Calculated properties

Task: estimate the r2SCAN with HSE06 band edges + a hydrogenic model with r2SCAN's band mass result for Cl substituting for O in corundum-type Ga2O3 (under the most favourable growth conditions for the dopant, Δμ_Cl = -1.77 eV and Δμ_O = -3.34 eV relative to the elemental phases) (remark: not converged with the cell's size; not checked against measurements).
Answer: charge-state 0 formation energy (EF at the VB maximum) 3.86 eV